DFT results

crystal; symmetry; system; method; remark; result
tetragonal MgHfZn(100); P4/nmm, #129; 4.8 Å film; DFT (r2SCAN); -; average DOS within approximately ±0.2 eV of the Fermi level 0.285 states/eV per atom
trigonal Rb2LiAlF6; P-3m1, #164; -; sX-LDA; -; "calculated largest energy gap near the Fermi level 9.501 eV; calculated electronic gap between occupied and empty levels 9.501 eV"
δ′-dititanium nitride; I41/amd, #141; F_{N} defect, 1 in 10; PET-MAD-S 1.6 (machine-learned potential); -; substitutional energy 1.16 eV
monoclinic RaS2; C2/c, #15; O_{S} defect, 1 in 16; DFT (PBEsol); -; substitutional energy -0.58 eV
L12 Pt3In; Pm-3m; (311) surface, 3.6 Å film; SG4; doubtful: it includes the strain energy of another functional's geometry; specific surface energy 1.82 J/m²
cubic PdNiZnIn(110); F-43m, #216; 6.5 Å film; GAM; -; specific surface energy 1.10 J/m²
InGaAlSb3; Pm; -; DFT (PBEsol); -; calculated electronic gap between occupied and empty levels 0.115 eV
triclinic VS2N3Br2; P-1, #2; v_{Br}⁰ defect (1-fold site), 32-atom cell, from the pure elements; r²SCAN+D3(BJ); -; E_form 1.44 eV
tetragonal RuPt2NiAl4; I4/mmm, #139; Ni_{Ru}⁰ defect, 32-atom cell, from the pure elements; hybrid DFT (HSE06); doubtful: it includes the strain energy of another functional's geometry; E_form 1.04 eV
monoclinic Au3Sn2Sb2; C2/m, #12; Ag_{Au} defect (7-fold site), 1 in 12; DFT (LDA); -; average DOS within approximately ±0.4 eV of the Fermi level 0.430 states/eV per atom
monoclinic Ti3Al7(110); C2/m, #12; 3.7 Å film; DFT (LDA); -; average DOS within approximately ±0.2 eV of the Fermi level 0.866 states/eV per atom
SrIrIn2; -; film with its surfaces parallel to the (001) planes, about 8 Å thick; hybrid DFT (HSE06); -; calculated electronic band gap 0.00 eV
monoclinic La2NiAg; P21/m, #11; La_{i}⁰ defect, 32-atom cell; DFT (PBEsol); -; average DOS within approximately ±0.4 eV of the Fermi level 0.911 states/eV per atom
orthorhombic Li4CuNBr2; Immm, #71; S_{Br} defect, 1 in 10; HISS; doubtful: the cells may be in different spin or electronic states, so their differences needn't come from the stated change; "calculated largest energy gap near the Fermi level 2.607 eV; calculated electronic gap between occupied and empty levels 0.000 eV; maximum local spin moment 0.162 μB"
GaAl3P3As; Amm2; neutral Ga-on-As antisite, 32-atom cell; DFT (r2SCAN); doubtful: the moment doesn't fit the electron count, so bands are partly filled on this k-mesh; "total spin magnetic moment of the cell 1.332 μB; maximum local spin moment 0.240 μB"
orthorhombic CrPt5(010); Cmmm, #65; 17.5 Å film; MS-PBEl; -; work function 5.33 eV
triclinic molybdenum nitride trichloride; P-1, #2; ultrathin sheet, 1 layer; r²SCAN+rVV10; -; "average nearest-neighbor distance ⟨dNN⟩ 2.052 Å; distance between the outermost atomic planes 5.970 Å; unit-cell parameter a 8.141 Å; b lattice parameter 9.115 Å"
rhombohedral InGa4As3Sb2(11-20); R3m, #160; 4.2 Å film; SG4; -; calculated electronic band gap 1.31 eV
monoclinic ordered Sb2Se0.5Te2.5; Cm, #8; I_{Te} defect (site 3 of 5), 1 in 15; HSE06+D3(BJ); -; "calculated largest energy gap near the Fermi level 0.209 eV; calculated electronic gap between occupied and empty levels 0.000 eV"
orthorhombic antiperovskite Ba3SiO(001); -; 7.4 Å film; hybrid DFT (HSE06); -; IP 1.78 eV
Ti2MoGa2; P4/mbm; -; hybrid DFT (HSE06); -; average DOS within approximately ±0.4 eV of the Fermi level 0.474 states/eV per atom
tetragonal SrRuAgP; P4/nmm, #129; -; hybrid DFT (HSE06); doubtful: it includes the strain energy of another functional's geometry; ΔEf -0.73 eV per atom
trigonal SnNi2S3; P-3m1, #164; -; DFT (LDA); doubtful: it includes the strain energy of another functional's geometry; ΔEf -0.58 eV per atom
monoclinic Y2GaGe2; C2/m, #12; -; DFT (r2SCAN); -; bulk modulus 80 GPa